DFT results

optB86b-vdW gives Zn3HgS2Se2 [R3m] (remark: doubtful: it includes the strain energy of another functional's geometry) an energy of formation of -0.59 eV per atom.
mBEEF gives NiCoS2 [P-4m2] (+1.5% uniaxial strain along [100]) a net moment of 0.08 μB per atom.